First-principles data

gamma-Ni31Si12, neutral nickel vacancy (site 8 of 8), 43-site supercell by MVS → density of states within about 0.4 eV of the Fermi level 0.673 states/eV per atom
TiMo3Te8 (#25), neutral antisite titanium on the molybdenum sublattice (site 2 of 3), 24-site supercell by HISS → density of states within about 0.4 eV of the Fermi level 0.434 states/eV per atom
CaLaN4 (#5), sodium-on-calcium substitution, 1 out of 4 by HSE → density of states within about 0.4 eV of the Fermi level 0.363 states/eV per atom
La2IrPt3Si4 (#115) by r2SCAN+rVV10 → density of states within about 0.4 eV of the Fermi level 0.451 states/eV per atom